DFT results

Within r2SCAN, AlWCN (space group P3m1) is found to have a density of states within about 0.2 eV of the Fermi level of 0.228 states/eV per atom, a mean Fermi velocity of 4.105 10⁵ m/s, a Drude plasma energy (mean over directions) of 3.008 eV, a Drude plasma energy (in the basal plane) of 3.039 eV, a Drude plasma energy (along c) of 2.946 eV and a resistivity times mean free path, ρλ (mean over directions) of 24.30 10⁻¹⁶ Ω m². trigonal Pb2CdSTe2 (space group #164) was studied in PET-OMAD-S (machine-learned potential), where its bulk modulus equals 48 GPa.